When a pair made of a substitutional germanium dopant and a nitrogen interstitial in diamond cubic silicon (space group Fd-3m, #227) (C1 geometry, q = -1) is calculated with r2SCAN, the mean distance from N to 2 Si neighbours (for the defect's N, 64-site cell, one k-point) is 1.644 Å and the net spin moment is 0 μB.

We ran RPBE at r²SCAN's lattice on N on O's site next to interstitial Li in α-quartz SiO2 (space group P3221) (charge +1, C1 symmetry) and found that its mean distance from N to 2 Si neighbours (for the defect's N) is 1.729 Å.